Compound	Symmetry	Case	Method	Remark	Result
MoNi2Cu	P4/mmm, #123	-	r2SCAN	-	a-axis length 2.608 Å; c-axis length 7.010 Å
Ti3GaC	C2/m, #12	point defect Mg_Ti (next to 1 C), 1 in 18	MS1	doubtful: it includes the strain energy of another functional's geometry	energy of substitution 1.21 eV
CdHgZnS3	Pmm2, #25	point defect Au_Zn (site 2 of 2), 1 in 4	AM05	doubtful	total spin magnetic moment of the cell 0.000 μ_B; largest atomic spin magnetic moment 0.000 μ_B
CoAgAl2	P-3m1	-	EAM (force field)	doubtful: it relaxed to a cell whose proportions differ from the given one's by over 8%	G_Hill 37.43 GPa; Hill-averaged Young's modulus 100.8 GPa; c11 187.8 GPa; c12 99.78 GPa; c13 71.07 GPa; c33 140.6 GPa